When phosphorus segregated at the Ru(0001)∥TiN(001) coincidence interface (most stable site, one solute atom per 1.01 nm², matched at 16:11 surface cells, rotated by 4.3°, TiN strained by 3.1% and -0.2%) is calculated with DFT-r2SCAN (remark: an idealized interface, with no sites tried inside the TiN), the solute-to-nearest-Ru distance for the P solute is 2.35 Å, the solute-to-nearest-Ti distance for the P solute is 2.58 Å, the P solute charge from Bader analysis is -0.51 e and the P solute Voronoi volume is 12.8 Å³.